Calculated properties

At the MACE-MPA-0 (machine-learned potential) level, the Nb₄NiAs (101) surface (P4/mcc) (thickness t = 7.8 Å) shows a specific surface energy of 1.9 J m-2.
At the r2SCAN+rVV10 level, the VCoGe (010) surface (Pnma) (thickness t = 3.6 Å) (remark: doubtful: it includes the strain energy of another functional's geometry) shows a specific surface energy of 2.4 J m-2.
According to MACE-MPA-0 (machine-learned potential), the K₃CrH₆ (110) surface (Fm3̄m) (thickness t = 11.9 Å) has a specific surface energy of 0.4 J m-2.
At the HSE level, the Hf₂MnB₂ (101) surface (P4/mbm) (thickness t = 5.8 Å) (remark: doubtful: it includes the strain energy of another functional's geometry) shows a specific surface energy of 2.8 J m-2.
At the r²SCAN level, the TaCrGe (101̄0) surface (P6̄2m) (thickness t = 17.4 Å) (remark: doubtful) shows a specific surface energy of 2.3 J m-2.
At the LDA level, the GaAl₄PAs₄ (010) surface (Cm) (thickness t = 4.0 Å) (remark: doubtful: it includes the strain energy of another functional's geometry) shows a specific surface energy of 0.8 J m-2.
At the HSE level, the BaSn₂O₃ (001) surface (Imma) (thickness t = 10.3 Å) (remark: doubtful: it includes the strain energy of another functional's geometry) shows a specific surface energy of 0.2 J m-2.
According to TM, the (100) surface of CaRu2C2 (I4/mmm) (7.5 Å film) (remark: doubtful: it includes the strain energy of another functional's geometry) has a specific surface energy of 1.8 J m-2.